Computed values

At the r2SCAN ΔSCF on r2SCAN+rVV10 geometries level, a C atom (bonded to H and 2 C, and to Co of the surface) of intact adsorbed MgCp2 on adsorbate-free Co (0001) facet (surface concentration Γ = 1.19 nm⁻²) (remark: its lab check passed, but had no case like this; partly dissociated, with a bond stretched by over 18%; at best metastable, as a reacted form is lower) shows a core-level C 1s binding energy (from the Fermi level, calibrated to one measured line) of 284.47 eV.

At the HSE06 ΔSCF on r2SCAN+rVV10 geometries level, a C atom (in C3H9Si; bonded to 3 H and Si; one of 3 alike) of the adsorbed product of the step O-H* + SiMe3(NMe2) → O-SiMe3* + HNMe2 on hydroxylated wurtzite ZnO(10-10), with 3.0 terminal OH, 3.0 bridging OH and 3.0 H2O per nm² (coverage 0.75 per nm²) (remark: its lab check passed, but had no case like this; the product may have lower forms) shows a core-level C 1s binding energy (from the vacuum level of the adsorbate-free surface, calibrated to one measured line) of 288.72 eV.

According to PBEsol ΔSCF on r2SCAN+rVV10 geometries, a C atom (bonded to H, O and 2 C) of intact adsorbed AlMe2(OiPr) on β-Si3N4(0001) with 6.0 F and 6.0 NH per nm² (coverage 0.67 per nm²) (remark: its lab check passed, but had no case like this; at best metastable, as a reacted form is lower) has a core-level C 1s binding energy (from the vacuum level of the adsorbate-free surface, calibrated to one measured line) of 291.04 eV.

At the PBEsol ΔSCF on r2SCAN+rVV10 geometries level, a C atom (bonded to 3 H and C) of intact adsorbed EtI on adsorbate-free W (110) facet (surface concentration Γ = 0.88 nm⁻²) (remark: its lab check passed, but had no case like this; at best metastable, as a reacted form is lower) shows a core-level C 1s binding energy (from the Fermi level, calibrated to one measured line) of 284.86 eV.

According to HSE06 ΔSCF on r2SCAN+rVV10 geometries, a C atom (bonded to 3 H and C; one of 4 alike) of intact adsorbed SiH3(NiPr2) on fluorinated (-111) face of monoclinic-phase HfO2 carrying 18.3 fluorine atoms per square nanometer (surface concentration Γ = 0.76 nm⁻²) (remark: its lab check passed, but had no case like this; the surface is metastable, as it has a lower form; a bond of the surface opens) has a core-level C 1s binding energy (from the vacuum level of the adsorbate-free surface, calibrated to one measured line) of 290.08 eV.

At the r2SCAN ΔSCF on r2SCAN+rVV10 geometries level, a C atom (in a molecule with no bond to the surface; bonded to 3 H and C; one of 4 alike) of intact adsorbed Si(OEt)4 on α-cristobalite SiO2(101) with 2.4 OSiMe3 and 2.4 OH per nm² (coverage 0.61 per nm²) (remark: its lab check passed, but had no case like this; one of several forms of this termination) shows a core-level C 1s binding energy (from the vacuum level of the adsorbate-free surface, calibrated to one measured line) of 289.70 eV.

According to PBEsol ΔSCF on r2SCAN+rVV10 geometries, a C atom (in CH3; bonded to 3 H, and to Ru of the surface) of reacted ZnMe2 (split into CH3Zn (on Ru) and CH3 (on Ru)) on O-precovered Ru(0001) (0.25 ML, hcp sites, 2×2) (surface concentration Γ = 0.99 nm⁻²) (remark: its lab check passed, but had no case like this; other products may be lower) has a core-level C 1s binding energy (from the Fermi level, calibrated to one measured line) of 282.47 eV.

According to r2SCAN ΔSCF on r2SCAN+rVV10 geometries, a C atom (in CO; bonded to O, and to 3 Pt of the surface) of the adsorbed product of the step W(CO)6 → W(CO)5* + CO* on adsorbate-free Pt (111) facet (surface concentration Γ = 0.94 nm⁻²) (remark: its lab check passed, but had no case like this; the program warned about the relaxation's electronic state; the product may have lower forms) has a core-level C 1s binding energy (from the Fermi level, calibrated to one measured line) of 285.71 eV.